First-principles data

formula & case & functional & remark & infrared band strength per cell, summed over the two in-plane axes [km/mol] \\
\hline
otherwise hydrogen-terminated Si(110) surface & band of the Ge-H stretch of GeH bonded to Ge and two Si (one mode per cell) at the reacting site after the step SiH3CH3(g) → SiH2CH3* + H* (at two bonded surface atoms (bare Ge and bare Ge)), simulation cell of 1.3 nm² & DFT-PBEsol & not checked against measurements; the product may have lower forms; rough, from few k-points & 130 \\